Computed values

PtCo3 (space group C2/m) | r2SCAN + SOC | Pt orbital moment for magnetization along [−0.61 0 1] 0.091 μB
vertical BiI3/In2Se3-down heterostructure of monolayers | HSE06 with a spin-orbit shift | calculated Eg(In2Se3-down) 1.504 eV | calculated Eg(BiI3) 2.035 eV
Rb3SrP2O8 (space group C2/m) | r2SCAN shifted to the HSE06 gap | refractive index at 589 nm 1.07
RhIr2InB (space group P4/mmm) | r²SCAN | boron electric field gradient (Vzz) 0.35 ×10²¹ V/m²
polonium dioxide (PoO2) (space group Fm-3m), Ta at the Po position, in the growth that favours it most | r2SCAN with HSE06 band edges (remark: further charges may be stable) | midgap formation energy -0.75 eV
Mg4La3Ge4 (space group Immm) | r²SCAN | Curie temp. 27 K | mean-field ordering temperature 29 K | Weiss constant θ 29 K | width of the magnon spectrum 65 meV
Ir2Ni3Co (space group Fddd), 193Ir Mössbauer spectrum | r²SCAN | quadrupole splitting ΔEQ of Ir -0.39 mm/s | iridium electric field gradient (Vzz) -2.29 ×10²¹ V/m² | asymmetry parameter η of the Ir EFG tensor 0.82
MgAuAl (space group Pnma), 197Au Mössbauer spectrum | r²SCAN | quadrupole splitting ΔEQ of Au 2.38 mm/s | gold electric field gradient (Vzz) 21.1 ×10²¹ V/m² | asymmetry parameter η of the Au EFG tensor 0.63
Cu3SrP2 (space group C2/m) | r²SCAN | single-crystal elastic constant C35 12.8 GPa
AuGa2Te4 (space group P-42m), 197Au Mössbauer spectrum | r2SCAN+rVV10 | quadrupole splitting ΔEQ of Au -0.86 mm/s | gold electric field gradient (Vzz) -8.13 ×10²¹ V/m² | asymmetry parameter η of the Au EFG tensor 0.00
ScKO2 (space group R-3m), Mg at the Sc position, in the growth that favours it most | r2SCAN with HSE06 band edges (remark: further charges may be stable) | midgap formation energy -0.39 eV
CdAg2SiTe4 (space group I-42m), Te-site vacancy | r2SCAN+rVV10 with HSE06 band edges | unpaired electron count at charge +1 1